Computed values

When the (11-20) surface of hexagonal-diamond Ge [P63/mmc] (10.0 Å film, hydrogen-capped) is calculated with DFT (LDA) (remark: doubtful: it includes the strain energy of another functional's geometry), the surface energy relative to the bulk and H2 molecules is 0.191 J/m². We ran DFT (r2SCAN) on the (0001) surface of geikielite (MgTiO3) [R-3] (9.2 Å film) and found that its computed smallest direct gap is 4.141 eV. Experiment gives bulk MgTiO3 (R-3) a band gap of 3.7 eV (298 K). We ran DFT (LDA) on CuSnO2 [P4mm] and found that its density of states within about 0.2 eV of the Fermi level is 0.468 states/eV per atom and its mean Fermi velocity is 3.310 10⁵ m/s. When a neutral zinc vacancy (site 4 of 4) in ordered Mg0.2Zn0.8O [R3m] (30 atoms/cell) is calculated with DFT-PBEsol, the mean outward shift of the defect site's first shell of neighbours is 0.222 Å and the largest shift of a host atom is 0.247 Å. We ran vdW-DF on Al3Ga2In3P7N [Cm] and found that its formation energy is -0.4 eV/atom. We ran DFT-PBEsol on a neutral manganese vacancy in FeMnP2 [Pmn21] (32 atoms/cell) and found that its mean outward shift of the defect site's first shell of neighbours is -0.038 Å and its largest shift of a host atom is 0.089 Å. We ran DFT (r2SCAN) on tin substituting for scandium (next to 1 Sb, 1 Sc and 7 Te) in Sc2Sb2SeTe5 [Cm] (site fraction 1/6) and found that its computed widest gap near the Fermi level is 0.366 eV and its computed gap between filled and empty levels is 0.000 eV. When the (10-10) face of cinnabar (mercury sulfide) [P3221] (t_film = 8.3 Å) is calculated with DFT (LDA) (remark: doubtful: it includes the strain energy of another functional's geometry), the surface energy is 0.7 J/m2.